Task: estimate the ωB97X-D3(BJ) result for gaseous Y(MeCp)3 (name: tris(methylcyclopentadienyl)yttrium).
Answer: shortest centre–ligand Y–C bond distance 2.634 Å, maximum Y–C distance (central atom to ligand) 2.691 Å and MeCp-Y-MeCp angle 120 degrees

Task: estimate the B2GP-PLYP-D3(BJ)//ωB97X-D3(BJ) result for the MnF₂⁻ + F dissociation channel of electron attachment to an isolated MnF₃ molecule (remark: not checked against measurements; spin-contaminated).
Answer: thermochemical onset at 0 K 1.99 eV

Q: What does transition-state theory on rev-vdW-DF2//r2SCAN+rVV10 give for tricarbonyl(trimethylenemethane)ruthenium adsorbed on a full inhibitor layer of pivalic acid (bound by tBuCOOH → C5H9O2* + ½ H2; 3.4 per nm²) on clean Cu(111) (1.48 nm² cell, gas at 10 Pa) (remark: not checked against measurements; with estimated vibrations)?
A: The log₁₀ of the equilibrium fractional surface coverage of the undissociated molecule at 250 °C, reactions excluded is -10.6.

Task: estimate the ωB97M-V/SMD//B3LYP-D4 result for the aqueous cleavage of the Si-P bond of SiH2(OH)-PH2 (a cluster model of phosphorus-doped silicon) by F⁻ (3 further explicit waters, etchant at 1 mol/L, associative path) (remark: this method missed its lab check; the change with temperature is unreliable).
Answer: activation free energy at 80 °C (largest rise from the reactants or any earlier minimum) 51.1 kJ mol⁻¹ and log10 of the Eyring rate constant per bond (s⁻¹) at 80 °C and 1 M etchant 5.3

Q: What does PBEsol on r2SCAN geometries give for one impact of a neutral 35 eV Ar atom on Cl-Si(100)(2×1) with one Si-Cl bond on each dimer atom (incident along the normal, aimed at a point 0.1 Å from the highest atom, which is Cl, on a line that passes 0.10 Å from Cl 1.9 Å above the top and 0.67 Å from Si at the top, slab at 0 K) (remark: not checked against measurements; one trajectory, not a mean)?
A: The permanent energy change of the relaxed substrate and any sputtered or scattered species at rest, referenced to the unbombarded substrate and free projectile is 7.26 eV.

Task: estimate the DD-PBE0 on HSE06 geometries result for C on O's site next to C on O's site in monoclinic HfO2 (space group P21/c) (charge -1, spin 1/2, on the O site with 4 Hf at a mean 2.20 Å and the O site with 3 Hf at a mean 2.08 Å, about C1 symmetry, nucleus: C with 1 C at 1.47 Å and 3 Hf at 2.14 to 2.23 Å, part of the defect and with the most spin).
Answer: isotropic ¹³C hyperfine coupling constant 23.8 MHz, b(¹³C) (where A∥ = a + 2b) 32.9 MHz and net spin within the atom's Voronoi cell 0.404 electrons

Q: What does optB88-vdW//rev-vdW-DF2 give for CH₃Br/MoSi₂(10-11) (hexagonal phase, Si termination) (remark: the same calculation in rev-vdW-DF2 missed its lab check on binding energies)?
A: The harmonic free energy of adsorption at 10 Pa and 200 °C is 0.59 eV, the harmonic free energy of adsorption at 10 Pa and 300 °C is 0.80 eV and the harmonic free energy of adsorption at 10 Pa and 400 °C is 1.00 eV.

Task: estimate the rev-vdW-DF2 result for free-standing 1T-PtSe₂ monolayer with an Ni interstitial inside the layer (remark: not checked against measurements).
Answer: E_f(q = 0), μ_Ni = μ(fcc Ni) 2.23 eV

Task: estimate the B2GP-PLYP-D3(BJ)//ωB97X-D3(BJ) result for gaseous Si(SiMe3)Cl2 (name: dichloro(trimethylsilyl)silicon) (remark: not checked against measurements).
Answer: vertical IP 7.64 eV, vertical electron affinity (VEA) 1.30 eV, adiabatic electron affinity (AEA) 2.10 eV and anion vertical detachment energy 2.69 eV

Q: What does rev-vdW-DF2 give for O on an inner site of N in free-standing monolayer WSi2N4 (remark: such values missed their lab check)?
A: The (+/−) thermodynamic transition level above the valence band edge is 1.33 eV, the (+/−) thermodynamic transition level below the conduction band edge is 0.75 eV and the Fermi-level position of the +1/-1 charge-state transition, with the vacuum level as zero is -4.01 eV.

Task: estimate the r2SCAN result for YPt2 (space group Fd-3m) (r2SCAN structure).
Answer: Sharvin conductance per unit area through the (001) plane 0.405 ×10¹⁵ S/m², Sharvin conductance per unit area through the (110) plane 0.424 ×10¹⁵ S/m² and Sharvin conductance per unit area through the (111) plane 0.433 ×10¹⁵ S/m²

Q: What does DD-PBE0 on HSE06 geometries give for Al on Si's site next to a vacancy of O in α-quartz SiO2 (space group P3221) (charge 0, spin 1/2, about C1 symmetry, nucleus: O with 1 Si at 1.59 Å and 1 Al at 1.67 Å, 3.9 Å from the atom with the most spin) (remark: this charge is never the stable one)?
A: The ¹⁷O Fermi contact term is -12.9 MHz, the A_dip(¹⁷O) (A∥ = A_iso + 2A_dip) is -3.18 MHz, the e²qQ/h for ¹⁷O is -4.16 MHz and the net spin within the atom's Voronoi cell is 0.022 electrons.